First-principles data

1. cubic ThN(100)/tetragonal PbTiO<sub>3</sub>(100) interface: r2SCAN+rVV10 minimum distance across the interface d<sub>min</sub> 2.41 Å, interface dipole barrier -1.14 eV
2. monoclinic TaON(100)/pyrochlore Gd<sub>2</sub>Ti<sub>2</sub>O<sub>7</sub>(100) interface: r2SCAN+rVV10 interface separation energy 1.64 J/m², minimum distance across the interface d<sub>min</sub> 2.05 Å, interface dipole barrier 1.37 eV